First-principles data

compound	symmetry	case	functional	result
Cu2S3	Fdd2	on the lattice of Ag2S3	r²SCAN	avg. NN distance rNN 2.161 angstrom; Cu-site bond length averaged over the 3 nearest neighbours 2.320 angstrom
magnesium carbodiimide	R-3m, No. 166	-3% axial strain along [11-20] at fixed cross-section	r²SCAN	avg. NN distance rNN 1.457 angstrom; smallest first-neighbour distance of nitrogen 1.223 angstrom; maximum first-shell N–neighbour separation r_max 1.223 angstrom
Al3P2As	C2/m, No. 12	in the Ga3P2As lattice	PBEsol	avg. NN distance rNN 2.319 angstrom; Al-site bond length averaged over the 4 nearest neighbours 2.425 angstrom
SrAl2Te4	I422, No. 97	in the CaAl2Te4 lattice	r²SCAN	avg. NN distance rNN 2.742 angstrom; Sr-site bond length averaged over the 8 nearest neighbours 3.457 angstrom